DFT results

BiCl4I4Sb in Pmmm, No. 47, cell parameters taken from SbNbCl4I4
functional: PBE+D3(BJ)
density of states within about 0.2 eV of the Fermi energy: 0.466 states/eV per atom

NbS4V, nanosheet, uniaxially strained by -2% along a shortest lattice vector
functional: PBE
density of states within about 0.2 eV of the Fermi energy: 0.442 states/eV per atom
spin polarization ratio near the Fermi energy: -20.66 %
maximum atom-resolved spin moment: 0.991 μ_B
elastic strain energy: 3.692 meV atom⁻¹
σ2D (uniaxial, tensile positive): -1.863 N/m